Computed values

| compound | case | theory | remark | result |
|---|---|---|---|---|
| the C11b WSi2(110) / 7.1 N atoms per nm² / C11b WSi2(110) junction | listed from the bottom up, close-packed rows parallel | PBEsol + spin-orbit coupling + Landauer transport | the same calculation in r2SCAN missed its lab check on sharp joins of pure metals; an idealized interface; sensitive to the cell, as the crystal has few channels; a lower structure may exist | specific resistance 11.4 fΩ m²; mean electron reflection probability 60.1 %; Landauer conductance per area 0.05286 ×10¹⁵ S/m² |
| (20-21) twin GB in TaN (WC prototype) | - | LAK + Landauer transport | the same calculation in r2SCAN missed its lab check on pure metals' clean boundaries; a lower structure may exist; sensitive to the cell, as the crystal has few channels | specific resistance 105 fΩ m²; mean electron reflection probability 74.3 %; Landauer conductance per area 0.007055 ×10¹⁵ S/m² |
| θ-CuAl2(110)/B (8.2 nm⁻²)/θ-CuAl2(110) junction with Al termination below and Al2 termination above | listed from the bottom up, close-packed rows parallel | LAK + Landauer transport | the same calculation in r2SCAN missed its lab check on sharp joins of pure metals; an idealized interface; may not be converged; a lower structure may exist | specific resistance 0.724 fΩ m²; mean electron reflection probability 38.9 %; Landauer conductance per area 0.5376 ×10¹⁵ S/m² |
| N-terminated rock-salt TiN(111) / L12 Al3Sc(111) junction | listed from the bottom up, matched at 4:1 surface cells, strained by up to 1.8%, close-packed rows parallel | LAK + Landauer transport | the same calculation in r2SCAN missed its lab check on sharp joins of pure metals; an idealized interface | specific resistance 2.76 fΩ m²; mean electron reflection probability (incident from the lower TiN) 81.4 %; mean electron reflection probability (incident from the upper Al3Sc) 54.8 %; Landauer conductance per area 0.2463 ×10¹⁵ S/m² |
| Σ3 (112)[1-10] symmetric tilt grain boundary in fcc Ir | - | r2SCAN + Landauer transport | this method missed its lab check | specific resistance 0.578 fΩ m²; mean electron reflection probability 53.6 %; Landauer conductance per area 0.9264 ×10¹⁵ S/m² |
| Σ29 (520)[001] symmetric tilt grain boundary in CsCl-type IrAl | - | PBEsol + Landauer transport | the same calculation in r2SCAN missed its lab check on pure metals' clean boundaries | specific resistance 8.85 fΩ m²; mean electron reflection probability 74.6 %; Landauer conductance per area 0.08426 ×10¹⁵ S/m² |
| the fcc Cu(111) / fcc Ir(111) junction | the lowest in energy of 3 small samples, listed from the bottom up, matched at 13:12 surface cells, strained by up to 1.7%, each crystal's close-packed rows turned from the last one's by 16°, with about 25% of the atoms exchanged at random between the two interfacial planes | PBEsol + spin-orbit coupling + Landauer transport | the same calculation in r2SCAN missed its lab check on sharp joins of pure metals; the mixing is imposed, and needn't be stable | specific resistance 0.686 fΩ m²; mean electron reflection probability (incident from the lower Cu) 35.8 %; mean electron reflection probability (incident from the upper Ir) 62.0 %; Landauer conductance per area 0.7124 ×10¹⁵ S/m² |
| the (22-49)[1-100] symmetric tilt grain boundary in hcp Ru | - | r2SCAN + Landauer transport | this method missed its lab check; may not be converged | specific resistance 0.691 fΩ m²; mean electron reflection probability 54.9 %; Landauer conductance per area 0.7952 ×10¹⁵ S/m² |
| bcc Mo(110) / 4 atomic planes of hcp Ti(0001) / fcc Cu(111) junction | listed from the bottom up, matched at 10:9:12 surface cells, strained by up to 1.9%, each crystal's close-packed rows turned from the last one's by 0° then 29° | PBEsol + Landauer transport | the same calculation in r2SCAN missed its lab check on sharp joins of pure metals; an idealized interface | specific resistance 4.38 fΩ m²; mean electron reflection probability (incident from the lower Mo) 84.4 %; mean electron reflection probability (incident from the upper Cu) 82.8 %; Landauer conductance per area 0.1911 ×10¹⁵ S/m² |
| bcc/hcp Ta(110)/Ru(0001) heterointerface | the lowest in energy of 3 small samples, listed from the bottom up, matched at 9:11 surface cells, strained by up to 0.1%, each crystal's close-packed rows turned from the last one's by 5°, with about 50% of the atoms exchanged at random between the two interfacial planes | PBEsol + Landauer transport | the same calculation in r2SCAN missed its lab check on sharp joins of pure metals; the mixing is imposed, and needn't be stable | specific resistance 0.946 fΩ m²; mean electron reflection probability (incident from the lower Ta) 62.8 %; mean electron reflection probability (incident from the upper Ru) 61.1 %; Landauer conductance per area 0.6545 ×10¹⁵ S/m² |
| bcc-W(110)/2-monolayer bcc-Ta(110)/bcc-W(110) stack | listed from the bottom up, strained by up to 2.7%, close-packed rows parallel | r2SCAN + Landauer transport | this method missed its lab check on sharp joins of pure metals; an idealized interface | specific resistance 1.09 fΩ m²; mean electron reflection probability 46.6 %; Landauer conductance per area 0.4261 ×10¹⁵ S/m² |
| bcc Mo(110) / 7 atomic planes of N-terminated rock-salt TiN(111) / fcc Cu(111) junction | listed from the bottom up, matched at 10:9:12 surface cells, strained by up to 1.9%, each crystal's close-packed rows turned from the last one's by 0° then 29° | LAK + Landauer transport | the same calculation in r2SCAN missed its lab check on sharp joins of pure metals; an idealized interface | specific resistance 5.82 fΩ m²; mean electron reflection probability (incident from the lower Mo) 86.8 %; mean electron reflection probability (incident from the upper Cu) 86.6 %; Landauer conductance per area 0.1490 ×10¹⁵ S/m² |
| C54 TiSi2(001) / Si-terminated fluorite NiSi2(111) junction | listed from the bottom up, matched at 7:12 surface cells, strained by up to 2.5%, each crystal's close-packed rows turned from the last one's by 18°, with a the shortest axis and c the longest | r2SCAN + Landauer transport | this method missed its lab check on sharp joins of pure metals; an idealized interface | specific resistance 2.79 fΩ m²; mean electron reflection probability (incident from the lower TiSi2) 56.7 %; mean electron reflection probability (incident from the upper NiSi2) 65.8 %; Landauer conductance per area 0.2194 ×10¹⁵ S/m² |
| fcc Cu(111) / 4 atomic planes of bcc Ta(110) / hcp Ru(0001) junction | listed from the bottom up, matched at 25:18:22 surface cells, strained by up to 1.4%, each crystal's close-packed rows turned from the last one's by 10° then 5° | PBEsol + Landauer transport | the same calculation in r2SCAN missed its lab check on sharp joins of pure metals; an idealized interface | specific resistance 1.72 fΩ m²; mean electron reflection probability (incident from the lower Cu) 63.6 %; mean electron reflection probability (incident from the upper Ru) 76.0 %; Landauer conductance per area 0.4050 ×10¹⁵ S/m² |
| Σ9 (221)[1-10] symmetric tilt grain boundary in bcc Ta | - | LAK + Landauer transport | the same calculation in r2SCAN missed its lab check | specific resistance 1.18 fΩ m²; mean electron reflection probability 65.9 %; Landauer conductance per area 0.5575 ×10¹⁵ S/m² |
| Ru substituting for Al at the asymmetric 52.2° grain boundary (3 -4 0)/(2 -11 10) (Σ75) in CsCl-type RuAl | lowest arrangement found, 5.99 antisite atoms per nm² | LAK + Landauer transport | the same calculation in r2SCAN missed its lab check on pure metals' clean boundaries; without spin, though a magnetic state lies lower | specific resistance 1.80 fΩ m²; mean electron reflection probability (incident from the (3 -4 0) grain) 70.9 %; mean electron reflection probability (incident from the (2 -11 10) grain) 71.0 %; Landauer conductance per area 0.3940 ×10¹⁵ S/m² |
| Cl-decorated interface (11.3 Cl/nm²) between two (110)-oriented C11b MoSi2 crystals | listed from the bottom up, close-packed rows parallel | r2SCAN + Landauer transport | this method missed its lab check on sharp joins of pure metals; an idealized interface; sensitive to the cell, as the crystal has few channels | specific resistance 131 fΩ m²; mean electron reflection probability 93.7 %; Landauer conductance per area 0.007129 ×10¹⁵ S/m² |
| asymmetric 40.5° grain boundary (5 -14 3)/(-5 -13 6) (Σ23) in fluorite CoSi2 | - | r2SCAN + Landauer transport | this method missed its lab check on pure metals' clean boundaries; a lower structure may exist; may depend on the cell's size | specific resistance 2.39 fΩ m²; mean electron reflection probability (incident from the (5 -14 3) grain) 65.5 %; mean electron reflection probability (incident from the (-5 -13 6) grain) 66.0 %; Landauer conductance per area 0.2749 ×10¹⁵ S/m² |
| Σ77 (645)[11-2] symmetric tilt grain boundary in fcc Rh | - | LAK + Landauer transport | the same calculation in r2SCAN missed its lab check | specific resistance 0.315 fΩ m²; mean electron reflection probability 41.5 %; Landauer conductance per area 1.318 ×10¹⁵ S/m² |
| Mo-terminated A15 Mo3Al(001) / 7 atomic planes of N-terminated rock-salt TiN(111) / Mo-terminated A15 Mo3Al(001) junction | listed from the bottom up, matched at 3:10:3 surface cells, strained by up to 3.1%, close-packed rows parallel | LAK + Landauer transport | the same calculation in r2SCAN missed its lab check on sharp joins of pure metals; an idealized interface; may not be converged; a lower structure may exist | specific resistance 5.03 fΩ m²; mean electron reflection probability 75.5 %; Landauer conductance per area 0.1502 ×10¹⁵ S/m² |
| Σ83 (119)[1-10] symmetric tilt grain boundary in rock-salt HfN | - | r2SCAN + Landauer transport | this method missed its lab check on pure metals' clean boundaries; may depend on the cell's size; may not be converged | specific resistance 1.67 fΩ m²; mean electron reflection probability 64.3 %; Landauer conductance per area 0.3851 ×10¹⁵ S/m² |
| bcc tungsten (110) junction containing 3.5 boron atoms per square nanometre at the interface | listed from the bottom up, close-packed rows parallel | r2SCAN + Landauer transport | this method missed its lab check on sharp joins of pure metals; an idealized interface | specific resistance 0.476 fΩ m²; mean electron reflection probability 27.6 %; Landauer conductance per area 0.5794 ×10¹⁵ S/m² |
| the Σ13 (111) twist grain boundary in fcc Cu | - | LAK + Landauer transport | the same calculation in r2SCAN missed its lab check | specific resistance 0.117 fΩ m²; mean electron reflection probability 11.5 %; Landauer conductance per area 0.9864 ×10¹⁵ S/m² |
| hcp Re bicrystal boundary of symmetric tilt type, GB plane (20-21), tilt axis [1-210] | - | LAK + Landauer transport | the same calculation in r2SCAN missed its lab check | specific resistance 1.01 fΩ m²; mean electron reflection probability 51.7 %; Landauer conductance per area 0.5112 ×10¹⁵ S/m² |